* CH3C(CH2)OH on the mixed aluminum/ruthenium-terminated RuAl (110) surface: RPBE//rev-vdW-DF2 (remark: the same calculation in rev-vdW-DF2 missed its lab check) chemisorption or physisorption energy (negative if bound) -0.26 eV, formation energy referenced to gas-phase CH4, H2O and H2 3.46 eV